Simulation summary

amorphous Zr–Hf–O–N (23.7 at.% Zr, 12.8 at.% Hf, 44.4 at.% O and 19 at.% N)
functional: r2SCAN with HSE06's shift
remark: a learned potential made the glass
calculated optical band gap (Tauc): 3.47 eV
refractive index (633 nm): 2.440